When CaHg₂Sb₂ (I4/mmm) is calculated with r²SCAN, the density of states within about 0.2 eV of the Fermi energy is 0.410 states/eV per atom.
We ran WC on HfZrMo4 (F-43m) (at 10 GPa) and found that its density of states within about 0.2 eV of the Fermi energy is 0.530 states/eV per atom.
When ReS₂Se₂W (P3m1) (at a pressure of 3 GPa) is calculated with PBE+D3(BJ), the density of states within about 0.2 eV of the Fermi energy is 0.442 states/eV per atom.
When ReSnTe₄ (P-6m2) is calculated with revTPSS, the density of states within about 0.2 eV of the Fermi energy is 0.701 states/eV per atom.
When FeO₃Sb (R3c) is calculated with LDA (remark: not the ground state), the density of states within about 0.2 eV of the Fermi energy is 0.749 states/eV per atom, the spin polarization near the Fermi level is -46.87 % and the maximum local spin moment is 3.557 Bohr magnetons.
When B2 NiAl (Pm-3m) is calculated with rev-vdW-DF2, the density of states within about 0.2 eV of the Fermi energy is 0.413 states/eV per atom, the Fermi velocity averaged over the Fermi surface is 7.433 10⁵ m/s, the isotropic shear modulus μ (Hill approximation) is 73.08 GPa, the E_Hill is 190.8 GPa, the elastic stiffness c11 is 210.5 GPa and the elastic stiffness c12 is 140.3 GPa. Experiment gives it a shear modulus of 71.5 GPa (B2, 298 K), a Young's modulus of 188 GPa (B2, polycrystal, 298 K, stoichiometric), a C11 of 204.6 GPa (single crystal) and a C12 of 143 GPa (B2, single crystal, 298 K).
We ran LDA (VWN) on C15 NbCr2 (Fd-3m) (-1% biaxial strain in the (111) plane) and found that its density of states within about 0.2 eV of the Fermi energy is 1.123 states/eV per atom.
When Br₃Cd₂HgI₃ (I-4m2) (at a pressure of 2 GPa) is calculated with PBE+D3(BJ) (remark: doubtful), the density of states within about 0.2 eV of the Fermi energy is 0.046 states/eV per atom.
When As₂IrMg (R3m) is calculated with r²SCAN, the density of states within about 0.2 eV of the Fermi energy is 0.494 states/eV per atom and the Fermi velocity averaged over the Fermi surface is 4.855 10⁵ m/s.
When Cu₂LaSi₂ (I4/mmm) is calculated with PBE, the density of states within about 0.2 eV of the Fermi energy is 0.286 states/eV per atom.
We ran r²SCAN+rVV10 on Cu₆IrPt (P-6m2) and found that its density of states within about 0.2 eV of the Fermi energy is 0.555 states/eV per atom.
When TaMoRu3Co3 (Pm) is calculated with PBE, the density of states within about 0.2 eV of the Fermi energy is 0.922 states/eV per atom.
When AlB2-type B₂Sc (P6/mmm) is calculated with PBEsol, the density of states within about 0.2 eV of the Fermi energy is 0.306 states/eV per atom and the Fermi velocity averaged over the Fermi surface is 6.079 10⁵ m/s.
We ran r²SCAN on CaTiO2Te (P3m1) and found that its density of states within about 0.2 eV of the Fermi energy is 0.145 states/eV per atom.
When AlKO₆Ru₂ (Imm2) (+0.5% biaxial strain parallel to (001)) is calculated with r²SCAN+rVV10 (remark: doubtful: the average over energy may be far from the value at the Fermi level itself, and can even change the other way), the density of states within about 0.2 eV of the Fermi energy is 0.590 states/eV per atom.
When MnP-type AsFe (-1.6% biaxial strain parallel to (001)) is calculated with PBEsol (remark: doubtful), the density of states within about 0.2 eV of the Fermi energy is 0.314 states/eV per atom and the ΔE vs. the undeformed cell is 6.717 meV/atom.